First-principles data

Crystal & Symmetry & System & Functional & Remark & Net moment [μB/atom] \\
\hline
CoNi$_{2}$ & - & (001)-cut slab, ~10 Å thick, outermost Ni replaced by Pt & AM05 & - & 1.0 \\
CoNi$_{3}$Si$_{4}$Yb$_{2}$ & #21 & - & AM05 & 4f moments left out & 0.0 \\